reaction Mo(CH2CHCH2)Cp(CO)2* → Mo(CH2CHCH2)Cp(CO)* + CO* on Mo(110) precovered with 4.6 O per nm², 1.75 nm² cell | r²SCAN+rVV10//rev-vdW-DF2 (remark: the same calculation in rev-vdW-DF2 missed its lab check on clean surfaces' barriers; any barrier to entering the layer is left out) | transition-state energy referenced to the vapour-phase reactant -4.95 eV
ordered Hf0.5Zr0.5O2 [Pc], Sb substituting for Hf (Sb_Hf), net spin 1 μB at charge -2 and 0 μB at charge -3, in a metastable form at charge -2 | HSE06 (remark: one charge is never the lowest (negative U); the same atoms are lower as another defect) | mass-weighted atomic displacement between the relaxed -2 and -3 charge states 4.71 amu^½ Å | largest single-atom relaxation between charge states -2 and -3 0.39 Å
a Ga vacancy near the interface of SiO2 on GaN(1-100), 0.6 Å into the GaN from interface 2, at a site bonded to 3 N + 1 O | HISS (remark: one site in one model; includes a wider rearrangement of the stack; not converged with the cell's size; the same calculation in HSE06 missed its lab check) | E(0/-3) − EV, with EV of GaN 3.52 eV
O interstitial in amorphous In-Ga-Zn-O (In:Ga:Zn = 5:1:3), at a site where it rests at charge 0 as a peroxide ion, with O bonded to Zn at 1.97 Å, In at 2.35 Å, and O bonded to In at 2.11 Å, In at 2.16 Å | HISS (remark: a learned potential made the glass; not checked against measurements, and a related check on crystals missed; one site in one model) | trap depth Ec − Et (0/-2) 1.06 eV